DFT results

When Fe2PbAs2 (Pm) is calculated with DFT (r2SCAN), the magnetic moment is 0.00 μB per atom.

When Tl2ZrF6 (P-3m1) is calculated with hybrid DFT (HSE06), the theoretical smallest direct band-gap energy Eg,dir is 6.29 eV.

We ran DFT-PBE on L12 U3Si and found that its density ρ is 15.95 g/cc, its energy above the lowest-energy combination of other phases is 23 meV atom⁻¹, its cohesive energy is 6.07 eV/atom and its D(EF) is 2.06 per eV per atom. Measurements on U3Si (ε, body-centred tetragonal, I4/mcm) find a density of 15.58 g/cm³ (theoretical density).

We ran DFT-PBE on BaPt (P6_3/mmc) and found that its density ρ is 8.89 g/cc, its energy above the lowest-energy combination of other phases is -58 meV atom⁻¹, its cohesive energy is 4.51 eV/atom and its D(EF) is 0.25 per eV per atom.

When interstitial O (O(i)) in NaLi3SiO4 (P1) is calculated with DFT (r2SCAN), the interstitial oxygen binding energy is -0.13 eV, the partial atomic volume of a single added O atom is 10.5 Å3 and the change in total cell magnetisation on addition of one oxygen atom is 0.00 μB.

We ran DFT (r2SCAN) on V2O3(SeO4)2 (C2/c) and found that its self-trapped electron level depth is 1.20 eV, its self-trapping energy of the electron polaron is 0.49 eV and its E_CBM − E_level for an electron self-trapped on vanadium is 1.20 eV.

We ran r2SCAN+U, at the ground state's structure on RbMgF3 (P63/mmc) and found that its predicted position of the Eu(II) 5d state below the host CB edge is 0.89 eV.

When thallium ejected from its lattice site in GaAs under an applied strain of +1% is calculated with PBEsol with the dimer method, the barrier to recombination is 0.105 eV.